Computed values

compound & space group & case & method & remark & result \\
\hline
monoclinic ZrWO$_4$ & #7 & - & LDA & doubtful: it includes the strain energy of another functional's geometry & heat of formation -2.89 eV/atom \\
monoclinic In$_3$GaSe$_3$S & #8 & at p = 2 GPa & HSE06+D3(BJ) & without LO-TO splitting & ω$_{max}$(Γ) 308 cm^-1 \\
cubic Cs$_2$NaInH$_6$ & #225 & - & r2SCAN & - & cell parameter a 8.855 Å; crystal density 3.920 g/cm^3; mean nearest-neighbour distance 2.256 Å \\
monoclinic Y$_2$TeSeF$_2$ & #12 & - & LDA & - & calculated direct band gap 0.843 eV \\
monoclinic SnHf$_2$SiO$_8$ & #10 & - & PBEsol & - & heat of formation -2.78 eV/atom \\
tetragonal Al$_4$NPAs$_2$ & #111 & ε$_{biax}$ = +2% in the (001) plane, all other strains zero & HSE06 & without LO-TO splitting & ω$_{max}$(Γ) 476 cm^-1 \\
WZnAl2 & I-4m2 & +2% biaxial strain in the (001) plane & PET-OMat-S (machine-learned potential) & - & min. optical phonon freq. at Γ (imag. as negative) 133.8 cm^-1 \\
cubic Hf$_3$SnC & #221 & - & optB88-vdW & - & volume per atom 18.4 Å^3/atom \\
FrCdI2Cl & P4/mmm & - & LDA+SOC & doubtful: the cell and its end members may not have kept one structure & formation energy referenced to the Pm$\bar{3}$m phases of FrCdCl$_3$ and FrCdI$_3$ 23.08 meV per atom \\
tetragonal B$_2$AsN & #115 & ε$_{biax}$ = +1.5% in the (001) plane, all other strains zero & rev-vdW-DF2 & without LO-TO splitting & ω$_{max}$(Γ) 816 cm^-1 \\
hexagonal ZrO & - & +1.8% shear, axes [0001] and [1$\bar{1}$00] & HSE06 & - & min. optical phonon freq. at Γ (imag. as negative) 195.0 cm^-1 \\
monoclinic Hf$_3$ZrO$_8$ & #12 & - & HSE06 & - & calculated bandgap 5.39 eV \\
Hf2RhAu3 & P4mm & +1% uniaxial strain along [110], other dimensions held & LAK & - & N(E) within ~0.2 eV of E$_F$ 0.409 states/eV per atom \\
tetragonal LiCd$_2$GaS$_4$ & #121 & - & HSE06 & - & heat of formation -0.97 eV/atom \\
monoclinic La$_2$Bi$_2$O$_4$SeS & #6 & - & r²SCAN+D4 & - & ⟨ε$_∞$⟩ 6.206; direction-averaged n(0) 2.491 \\
rhombohedral Cs$_2$SnHgBr$_6$ & #148 & - & LDA & - & volume per atom 34.3 Å^3/atom \\
trigonal FeCo$_4$Ni & #156 & - & r2SCAN & - & N(E) within ~0.2 eV of E$_F$ 0.752 states/eV per atom; spin polarisation in the vicinity of the Fermi level -66.05 %; largest local magnetic moment (spin contribution) 2.837 μ_B \\
HfVO4 & I41md & - & LDA & doubtful: it includes the strain energy of another functional's geometry & formation energy referenced to the P42/mnm phases of VO$_2$ and HfO$_2$ 73.18 meV per atom \\
Ca2SF2 & P-3m1 & +3% shear strain between [0001] and [1-100] & r2SCAN & - & ΔE vs. the undeformed cell 2.471 meV per atom; shear stress 1.522 GPa \\
rhombohedral Mg$_3$Au$_3$Ge & #166 & - & HSE06 & - & volume per atom 19.6 Å^3/atom \\
Bi2OS2 & Ibam & +3% shear strain between [100] and [001] & LDA & - & ΔE vs. the undeformed cell 1.052 meV per atom; shear stress 0.557 GPa \\
Y2Au3Si & R-3m & - & PET-OMat-S (machine-learned potential) & - & volume per atom 20.3 Å^3/atom \\
MnRhPtAu & Pmmm & - & r2SCAN & - & volume per atom 15.2 Å^3/atom \\
WCrN & P4/nmm & - & PBEsol & - & heat of formation -0.28 eV/atom \\
Cu6AlGa & P-6m2 & - & PBEsol & - & N(E) within ~0.2 eV of E$_F$ 0.309 states/eV per atom \\
tetragonal TiWC & #109 & - & PBEsol & without LO-TO splitting & ω$_{max}$(Γ) 770 cm^-1 \\
tetragonal BaNiSn$_3$ & #107 & - & PBEsol & - & volume per atom 24.8 Å^3/atom \\
CaNiCu4 & P-6m2 & - & r²SCAN+rVV10 & - & N(E) within ~0.2 eV of E$_F$ 0.346 states/eV per atom \\
MgGeTe2 & R-3m & - & r²SCAN-L & - & volume per atom 26.8 Å^3/atom \\
Zn6SeSTe4 & I222 & -2.4% biaxial strain in the (010) plane & PET-OMat-S+D3(BJ) (machine-learned potential) & without LO-TO splitting & ω$_{max}$(Γ) 286 cm^-1 \\
LuAl2Si2 & P-3m1 & -1.6% biaxial strain in the (0001) plane & r2SCAN & - & volume per atom 18.8 Å^3/atom \\
Cu3Au-type Ni$_3$Sn & - & - & PBEsol & - & min. optical phonon freq. at Γ (imag. as negative) 146.1 cm^-1 \\